Computed values

Formula	Symmetry	Case	Functional	Remark	Effective mass of electrons [m0]
ordered PbMg0.5Zn0.5Se2	Pm, no. 6	-	r2SCAN meta-GGA	-	0.55
PbGeAl2F10	C2, no. 5	at the lattice parameters of PbGeGa2F10	DFT (PBEsol)	-	0.80
Li2SrCrO4 (lithium strontium chromium oxide)	I-42m, no. 121	-	AM05+U	-	2.16
As3N5	C2/c	at 15 GPa	DFT (PBEsol)	-	0.29
C2I4	P2_1/c, no. 14	2 GPa	rev-vdW-DF2	-	0.75
ordered GaTeCl0.5Br0.5	Cm, no. 8	-	HSE06+D3	-	0.38
ordered Sb2S0.5Se1.5Te	R3m, no. 160	-2% isotropic strain within the (0001) plane	r2SCAN+rVV10	doubtful	0.17
double perovskite Ba2YNbO6	-	+1% uniaxial deformation along [111]	DFT-LDA	doubtful	0.65